Calculated properties

| compound | space group | case | theory | result |
|---|---|---|---|---|
| β-arsenic telluride | - | two-dimensional structure, 1 layer | r2SCAN+D3(BJ) | hole mass (harmonic mean over directions) 0.248 m_e |
| calcium hexafluorotitanate (CaTiF$_{6}$) | C2/m | yttrium substitutional on calcium (Y$_\text{Ca}$), 1 in 4 | BEEF-vdW | net spin moment of the cell 1 μB; largest spin moment on one atom 0.350 μB |